Computed values

Q: What does DD-r²SCANH give for ZrGeO4 (I41/amd) (+1% biaxial strain in the (001) plane)?
A: The theoretical band gap is 7.37 eV.

Q: What does r2SCAN give for fcc Ca (Fm-3m) (+3% uniaxial strain along [111])?
A: The resistivity at 300 K is 5.7 μΩ cm.
In the lab, unstrained Ca (Fm-3m) shows a resistivity of 3.45 μΩ cm (293 K, electrical conductivity).

Task: estimate the HSE06 result for the gallium tin bismuth selenide Ga4SnBi2Se (I-42m) (at the lattice parameters of Ga4SnSb2Se).
Answer: theoretical band gap 0.00 eV

Task: estimate the MACE-MPA-0 (machine-learned potential) result for the yttrium scandium oxide Y7ScO4 (C2).
Answer: formation energy -1.93 eV/atom

Q: What does PBEsol give for intermetallic La4RuZn (Cmmm) (remark: without LO-TO splitting)?
A: The highest zone-center phonon is 145 cm-1.

Q: What does LDA give for the silver bismuth sulfide AgBi3S6 (P-1)?
A: The volume is 23.3 Å³/atom.

Q: What does PET-OMat-S+D3(BJ) (machine-learned potential) give for the potassium tin antimonide KSnSb (R3m)?
A: The elastic constant C44 is 14.82 GPa, the Poisson's ratio (Hill average) is 0.233, the longitudinal speed of sound in a polycrystal is 3.161 km/s, the transverse speed of sound in a polycrystal is 1.865 km/s and the elastic Debye temperature is 186.4 K.

Task: estimate the HSE06 result for the hafnium vanadium carbide Hf2VC2 (R-3m).
Answer: density of states within about 0.2 eV of the Fermi level 0.452 states/eV per atom, elastic constant C11 348.9 GPa, elastic constant C12 120.8 GPa, elastic constant C13 68.65 GPa, elastic constant C33 364.0 GPa and elastic constant C44 -197.7 GPa

Q: What does r²SCAN+rVV10 give for Sn2Ge2Se3Te (Pm) (+1.5% uniaxial strain parallel to [010])?
A: The lowest optical phonon at the zone centre (negative if imaginary) is 30.57 cm⁻¹.

Q: What does HISS give for intermetallic HfVAl2 (I4/mmm) (remark: without LO-TO splitting)?
A: The highest zone-center phonon is 331 cm-1.

Task: estimate the r2SCAN result for Cu8SeO3 (F-43m).
Answer: volume 15.2 Å³/atom

Task: estimate the HSE06 result for the magnesium vanadium oxide Mg2V2O7 (C2/m).
Answer: theoretical smallest direct gap 4.114 eV